DFT results

## monoclinic In2TeSe2 in Cc, #9
DD-r²SCANH with spin-orbit coupling results
calculated band gap: 1.06 eV

## trigonal Ti2GeO6 in P-31m, #162
DFT-r2SCAN results
shear modulus: 142 GPa
Young's modulus: 357 GPa

## ScTi5N6 in C2/m
r²SCAN+rVV10 results
bulk modulus: 286 GPa

## tetragonal Ti4FeZn in P4/mmm, #123
DFT-r2SCAN results
energy of formation: -0.15 eV/atom

## tetragonal Pt6Cu2Al in P42/mnm, #136
DFT-r2SCAN results
energy of formation: -0.42 eV/atom

## tetragonal Ga2SiTe in I-42d, #122
optB86b-vdW results
density: 4.68 g/cm³
energy above competing phases: 39 meV/atom

## triclinic Nd8Cr7IrO24 in P-1, #2, (02-3)-oriented surface
r²SCAN+U results
remark: 4f levels left out
ionization energy: 4.73 eV

## In17RhSe27 in P1
r²SCAN+rVV10 results
energy of formation: -0.66 eV/atom

## Mg3MoO6 in R3, (11-20) surface
band alignment in G0W0 (on r²SCAN's bands) results
remark: from the mean of two faces 0.3 eV apart; a learned potential puts a cut that couldn't be used 0.39 J/m² lower
ionisation energy by G0W0: 8.84 eV
electron affinity by G0W0 at the most stable face: 4.34 eV

## chalcopyrite AgGaS2 in I-42d, #122, V_Ag× center
DFT-r2SCAN results
change of the net moment by a vacancy: 0.00 μB

## monoclinic Li2PbO3 in C2/c, #15
DFT-HSE06 results
calculated least direct gap: 2.48 eV
calculated band gap with spin-orbit coupling: 2.28 eV

## GeSeS in I212121
DFT-r2SCAN results
density: 3.87 g/cm³
energy above competing phases: 10 meV/atom
cohesive energy: 3.47 eV/atom
experiment: GeSeS (α): density 4 g/cm³

## trigonal HfTa2C3 in P-3m1, #164
DFT-r2SCAN results
density: 13.85 g/cm³
energy above competing phases: -2 meV/atom
cohesive energy: 8.37 eV/atom
states at Fermi level: 0.24 per eV per atom

## Rh3Bi2S2 in C2/m
DFT-r2SCAN results
net moment: 0.00 μB/atom

## BaMg2O3 in Immm
G0W0 with spin-orbit coupling results
calculated band gap: 5.64 eV

## hexagonal TaMnSi in P-62m, #189, (131)-oriented surface
DFT-r2SCAN results
remark: on the MnSi side of (131), with the saddle 0.68 eV below the gas
barrier to splitting gaseous H2 in r2SCAN: 0 eV